We ran DFT (PBEsol) on Pb4Te3Se [Pm-3m] and found that its V/N is 32 Å³/atom.
When L12 TiPd3 [Pm-3m] is calculated with DFT (PBEsol), the electrical resistivity at 300 K is 12 μΩ cm.
When the indium aluminum oxide InAlO3 [R3m] is calculated with GW (G₀W₀@PBEsol), the theoretical direct band gap is 4.247 eV.
We ran DFT (r2SCAN) on the hafnium nickel silicide HfNi2Si2 [I4/mmm] (remark: doubtful: it includes the strain energy of another functional's geometry) and found that its E_form is -0.8 eV/atom.
When TiNi2B [Fm-3m] is calculated with DFT (r2SCAN), the V/N is 10 Å³/atom.
We ran PET-OMAD-S (machine-learned potential) on B2AsN [P-4m2] and found that its bulk modulus B0 is 196 GPa.
When wurtzite InP [P63mc] is calculated with DFT (PBEsol), the elastic stiffness coefficient c33 is 130.1 GPa, the elastic stiffness coefficient c44 is 26.54 GPa, the Hill-averaged Poisson ratio is 0.293, the Vickers hardness (empirical model) is 4.827 GPa, the polycrystalline longitudinal sound velocity is 4.785 km/s and the shear sound speed (polycrystalline) is 2.589 km/s. In the lab, InP (F-43m) shows a longitudinal speed of sound of 5.13 km/s and a transverse speed of sound of 3.08 km/s. In the lab, InP (cubic, F-43m) shows a Knoop hardness of 535 kgf/mm² (298 K). In the lab, InP (zincblende, F-43m) shows a Poisson's ratio of 0.369 (300 K, stress and strain within {111} plane; derived from measured elastic constants, ultrasonic wave velocity).
When the niobium tin antimonide Nb6SnSb [Pm-3] is calculated with DFT (PBE) (remark: doubtful), the density of states within about 0.4 eV of the Fermi energy is 0.840 states/eV per atom.
When rutile GeO2 [P42/mnm] is calculated with RPBE, the me* is 0.24 m_0.
We ran DFT (PBE) on RhCuAl2 intermetallic [Fm-3m] and found that its bulk modulus B0 is 154 GPa.
We ran DFT (PBEsol) on the zirconium nitride ZrN [Fm-3m] (constrained to the TiN lattice) (remark: without LO-TO splitting) and found that its highest Γ-point phonon frequency is 740 cm-1.
We ran DFT (PBEsol) on rock-salt BaTe [Fm-3m] (at a pressure of 1 GPa) and found that its G_VRH is 18.74 GPa, its polycrystalline Young's modulus (Hill) is 48.02 GPa, its elastic stiffness coefficient c11 is 90.26 GPa, its elastic stiffness coefficient c12 is 9.77 GPa and its elastic stiffness coefficient c44 is 10.60 GPa.